We ran rev-vdW-DF2 on CH$_3$CHI* on Ru(0001) with C5H5 preadsorbed at 1.9 nm⁻² (1.59 nm² cell) (remark: an adsorbed state may be short-lived) and found that its d(H_ads–Ru_surf), shortest is 1.97 Å, its d(I_ads–Ru_surf), shortest is 2.73 Å, its largest C-H bond length inside the adsorbate is 1.22 Å, its length of the C–C bond in the adsorbed state is 1.44 Å and its intra-adsorbate C–I bond length is 2.15 Å.